The band of the symmetric C-H stretch of CH2 bonded to C and N (the higher in wavenumber of 2 such; one mode per cell) at the reacting site after the step Hf(NEtMe)4 → Hf(NEtMe)3* + NEtMe* on bare Si(100), with buckled dimers (p(2×2)) (1.2 nm² cell) was studied in r2SCAN+rVV10 (remark: the product may have lower forms), where its average bond length for the stretching mode equals 1.098 Å and its Cartesian IFC between the bonded atoms in the bond direction equals 28.4 eV/Å².
Within a mean-field microkinetic model on r2SCAN+rVV10//rev-vdW-DF2 (worse than guessing on published processes), CoSi thermal ALD on Co/Si-terminated CoSi(100) using sequential pulses of CoCl2(TMEDA), SiHCl3 and H2 (doses: 10 Pa for 2 s then 100 Pa for 10 s then 100 Pa for 10 s, with 5 s purges, tmeda: tetramethylethylenediamine) (remark: this model missed its lab check; growth from the precursor alone may be false; the precursor already loosens a ligand as it lands; the model has no sink for the precursor's carbon, so any that stays limits growth; no sign that the precursor is stable; some by-products' volatility is assumed; the slab's lower magnetic state isn't used) is found to have an upper edge of the ALD window within the scanned range of 50 to 400 °C of 325 °C.
Within scalar-relativistic CCSD(T), a two-atom system of uncharged C and Sc in free space (lowest-energy electronic solution found, head-on encounter, energy as ECM) (remark: not checked against measurements) is found to have a minimum interatomic separation R_min in a collision at 1000 eV of 0.3239 Å and a minimum interatomic separation R_min in a collision at 3000 eV of 0.1956 Å.
Within r2SCAN, an In atom (neighbours O at 2.06, 2.08, 2.19 and 2.27 Å; H at 1.85 Å; nearest metal In at 3.13 Å; 1.85 Å from the defect) at an O vacancy holding two H (charge +2; as one H on metal and a hydroxyl; the missing O was bonded to 2 In and 1 Zn; nearest metals In at 2.0 Å, In at 2.3 Å, Zn at 2.7 Å, Ga at 3.4 Å and Ga at 3.6 Å) in amorphous form of InGaZnO4 (remark: not checked against measurements; a learned potential made the glass; the structure isn't a minimum in HSE06; without the cell's charged background, about 0.2 eV higher per unit of positive charge; with the core hole its sign may differ) is found to have a ΔEB(In 1s, initial state) with respect to the pristine-film In average of 0.66 eV and a defect-induced initial-state shift in the In 1s binding energy of the same atom of 0.80 eV.
Within CCSD(T)//ωB97X-D3(BJ), the gas-phase oxidative addition IrCp + H2 → IrH2Cp (remark: the same calculation in ωB97M-V missed its lab check on activation energies; a lower saddle may exist; strong spin-orbit coupling is left out; its basis overbinds saddles with such heavy atoms, so the barrier is probably too low) is found to have an enthalpy of activation at 298 K (triplet pathway, from separated reactants) of 0.5 kJ/mol.
Within LAK on r2SCAN geometries, an In atom (bonded to 4 O; to 5 O without the defect; 3.42 Å from the defect) at an O vacancy (charge 0; the missing O was bonded to 3 In; nearest metals In at 1.5 Å, In at 2.0 Å, In at 2.3 Å, In at 3.4 Å and In at 3.6 Å) in amorphous form of In2O3 (remark: such values missed their lab check, which had only other elements; a learned potential made the glass; it may ionize in a larger cell) is found to have a ¹¹⁵In quadrupole coupling C_Q (eQV_zz/h) of 263 MHz.
the gas-phase reaction AlH2(dmap) → AlH(CH3N(CH3)CH2CH(CH2)O) + H2 (dmap: 1-dimethylamino-2-propoxide) was studied in ωB97M(2)//PBE0-D3(BJ) (remark: not checked against measurements), where its ΔrH(298 K) equals 133.1 kJ/mol.
Within r2SCAN+rVV10, the ligand transfer F* + SiCl(CH3)3 → Cl* + SiF(CH3)3, which hands Cl to a top Hf atom (originally bonded to 6 F) on HfF4 surface with (100) orientation (1.52 nm^2 surface supercell) is found to have a ZPVE correction to the activation barrier from the adsorbed state of -0.02 eV, a ΔZPE of the transition state relative to the separated reactants of 0.00 eV, a zero-point energy correction to the pre-reaction adsorption energy of 0.01 eV and a zero-point contribution to the reaction energy with reactants and products both at infinite separation of 0.01 eV.
a two-atom system of uncharged Sr and Nb in free space (energetically lowest electronic state obtained) was studied in scalar-relativistic r2SCAN, where its E(HOMO) at a distance of 1.3 Å equals -3.55 eV, its E(HOMO) at a distance of 1.4 Å equals -2.90 eV, its E(HOMO) at a distance of 1.5 Å equals -2.88 eV, its E(HOMO) at a distance of 1.6 Å equals -2.72 eV, its E(HOMO) at a distance of 1.8 Å equals -2.59 eV and its E(HOMO) at a distance of 2 Å equals -3.37 eV.
An O atom (bonded to 3 Zn at 1.93 to 1.97 Å) in amorphous oxide with a metal composition of In:Ga:Zn = 2:1:2 (defect-free, melt-quenched sample 4) was studied in HSE06 on r2SCAN geometries (remark: such values missed their lab check; a learned potential made the glass), where its ¹⁷O C_Q equals 3.93 MHz.
Within r2SCAN+rVV10, a polar o-phase (Pca21) ZrO2 (001) film with 6 layers of metal ions and vacuum on both sides (polar axis: c, positive face: 1 × (O → N) per cell, negative face: 1 × (O → F) per cell, cell area: 27 Å²) (remark: not checked against measurements) is found to have a mean M–(μ_2-F) bond distance on the face with negative bound charge of 2.15 Å, a mean QTAIM charge of F coordinated by 2 cations at the negative-polarization surface of -0.77 e, a mean M–(μ_2-O) bond distance on the face with negative bound charge of 1.99 Å, a mean QTAIM charge of O coordinated by 2 cations at the negative-polarization surface of -1.20 e, a mean M–(μ_3-O) bond distance on the face with negative bound charge of 2.18 Å and a mean QTAIM charge of O coordinated by 3 cations at the negative-polarization surface of -1.35 e.
Within rev-vdW-DF2//r2SCAN+rVV10, the removal of one surface atom as ZnF2(g) on rearranged fluorinated wurtzite ZnO(10-10) with surface F, after HF adsorption to a coverage of 0.7 nm⁻² (1.34 nm^2 surface supercell) (remark: not checked against measurements; a rebuilt layer, which a real surface needn't reach; an upper bound) is found to have a removal energy at the easiest site found, with any ligands taken from the surface of 2.87 eV.